r²SCAN predicts that B₂Ni₄P [Pnma] has a V/N of 9.2 A^3/atom.